Computed values

Calculations on the loss of one H atom from adsorbed SiH3Br to the Mo(111) surface, leaving SiH2Br* and H* with harmonic transition-state theory on rev-vdW-DF2 (remark: this method missed its lab check on barriers; it probably has a faster way to split) yield a log10 k_fwd (s⁻¹) at 200 °C of 12.8, a log10 k_fwd (s⁻¹) at 300 °C of 12.9, a log10 k_fwd (s⁻¹) at 400 °C of 12.9, a log₁₀(k_−1/s⁻¹), reverse step, per site with θ = 1 for each reacting adsorbate, T = 300 °C of 6.9 and a log10 γ at 300 °C, γ = reaction probability per gas-surface collision of 0.0.